Calculated properties

MACE-MPA-0 (machine-learned potential) gives the point defect Hf_Ta (10-fold site) in Ni₃Ta₂ in P4/nmm (1 in 16) a substitutional energy of -0.44 eV.
HISS gives the neutral point defect Cᵢ in MnTe₂ (manganese ditelluride) in Cmcm (24-atom cell) a total magnetization of the cell of 0.236 Bohr magnetons and a maximum site-projected spin moment of 4.289 Bohr magnetons.
DFT-r2SCAN predicts that Sc substituting for Ta in A15 Ta3Au in Pm-3n (1 in 24) has a length of lattice vector a of 5.216 Å, an average bond length at the dopant site (14 nearest neighbors) of 3.050 Å and a volume change per atom of 0.372 %.
DFT-PBEsol predicts that PbGeSi₁₆C₂ in Cm (remark: doubtful: the cell and its end members may not have kept one structure) has a ΔE_mix vs. R3m GeSi₈C and R3m PbSi₈C of -3.963 meV/atom.